Calculated properties

Task: estimate the HISS+SOC result for a neutral Se monovacancy (VSe) (next to 1 Cd and 3 Hg) in CdHgSSe (space group Cm) (32-atom cell).
Answer: theoretical widest gap near the Fermi level 1.748 eV and theoretical gap between filled and empty levels 1.748 eV

Q: What does DFT-HSE06 give for the (110) surface plane of Al3Co2Cu (space group P4/mmm) (10.0 Å film)?
A: The magnetic moment is 0.34 μB per atom.

Task: estimate the DFT-r2SCAN result for the (11-20) surface plane of Hf3RhS6 (space group R-3) (6.1 Å film).
Answer: density of states within about 0.2 eV of the Fermi level 0.335 states/eV per atom

Task: estimate the DFT-PBEsol result for a Nb dopant on a Cu site (NbCu) in cupric oxide (space group P42/mmc) (1 in 16).
Answer: density of states within about 0.4 eV of the Fermi level 0.598 states/eV per atom